Simulation summary

[HSE06] KNO3 (Pmmn): calculated minimum vertical band gap = 5.372 eV